crystal	symmetry	system	theory	result
intermetallic Mg6CuSn	Amm2	ε_biax = +1% in the (001) plane	PBE	d_max from Cu to its first coordination shell 3.541 Å; εzz (z normal to the (001) plane) -1.099 %
intermetallic CuGaCd	Pmmm	ε_biax = -1.5% in the (001) plane	PBEsol	d_max from Cu to its first coordination shell 2.732 Å
silver copper sulfide (AgCuS)	Cmcm	+1.2% [100] uniaxial strain	r2SCAN	d_max from Cu to its first coordination shell 2.291 Å; mean lateral strain ε_lat -0.573 %
copper indium tungsten oxide (CuInW2O8)	C2/c	ε_biax = -0.5% in the (001) plane	PBEsol	d_max from Cu to its first coordination shell 2.294 Å; εzz (z normal to the (001) plane) 0.380 %
intermetallic Cu6Al5	C2/c	ε_biax = +3% in the (001) plane	PBEsol	d_max from Cu to its first coordination shell 2.728 Å; εzz (z normal to the (001) plane) -3.783 %
intermetallic CuZr	Cm	ε_biax = +3% in the (010) plane	PBE	d_max from Cu to its first coordination shell 3.368 Å; εzz (z normal to the (010) plane) -3.143 %
Cu2FeSiTe4	Fmm2	-	PBEsol	d_max from Cu to its first coordination shell 2.530 Å
intermetallic Fe2CuNi5	Pmmm	ε_biax = +0.5% in the (001) plane	PBE	d_max from Cu to its first coordination shell 2.561 Å; εzz (z normal to the (001) plane) -0.605 %
intermetallic AgCu2Al3	Fmm2	ε_biax = -0.8% in the (001) plane	r2SCAN	d_max from Cu to its first coordination shell 2.717 Å; εzz (z normal to the (001) plane) 0.864 %
CuH4CoO4	P-1	+0.8% [100] uniaxial strain	rVV10	d_max from Cu to its first coordination shell 2.028 Å; mean lateral strain ε_lat -0.273 %
intermetallic NiCu3	Cmmm	ε_biax = -2.4% in the (100) plane	PBEsol	d_max from Cu to its first coordination shell 2.570 Å; εzz (z normal to the (100) plane) 2.477 %
intermetallic Ni2CuAl3	Pm	ε_biax = +1.5% in the (100) plane	PBEsol	d_max from Cu to its first coordination shell 2.831 Å; εzz (z normal to the (100) plane) -1.843 %
CoCuZn4Hg4	Cmm2	-1.2% uniaxial strain along [100]	PBE	d_max from Cu to its first coordination shell 2.790 Å; mean lateral strain ε_lat 0.413 %
intermetallic NiCu2Al	P2/m	ε_biax = +1.2% in the (010) plane	PBEsol	d_max from Cu to its first coordination shell 2.672 Å; εzz (z normal to the (010) plane) -1.282 %
stranskiite (CuZn2As2O8)	-	ε_biax = +2.25% in the (010) plane	PBEsol	d_max from Cu to its first coordination shell 1.991 Å; εzz (z normal to the (010) plane) -2.296 %
intermetallic Au5Cu3Sn8	C2/m	ε_biax = -0.75% in the (001) plane	r2SCAN	d_max from Cu to its first coordination shell 2.827 Å; εzz (z normal to the (001) plane) 0.822 %
intermetallic Ni2Ag3Cu2Ga	Pmmm	-	PBE	d_max from Cu to its first coordination shell 2.789 Å
Cu4Al3	C2/m	-2% biaxial strain in the (001) plane	r2SCAN	d_max from Cu to its first coordination shell 2.684 Å; εzz (z normal to the (001) plane) 2.305 %
intermetallic CoAgCu	Imm2	-	PBEsol	d_max from Cu to its first coordination shell 2.923 Å
intermetallic Ag2CuSn	Pmm2	ε_biax = -1% in the (001) plane	PBE	d_max from Cu to its first coordination shell 3.013 Å; εzz (z normal to the (001) plane) 1.210 %
intermetallic Ag3CuIn8	C222	-2.4% [100] uniaxial strain	r2SCAN	d_max from Cu to its first coordination shell 2.900 Å; mean lateral strain ε_lat 0.900 %
intermetallic Cu5NiSn2	Pmm2	-	r2SCAN	d_max from Cu to its first coordination shell 2.961 Å
intermetallic Ag3Cu2NiSn2	Pmm2	-	r2SCAN	d_max from Cu to its first coordination shell 3.063 Å
intermetallic MnCu5	P2/m	+0.75% [001] uniaxial strain	PBE	d_max from Cu to its first coordination shell 2.629 Å; mean lateral strain ε_lat -0.195 %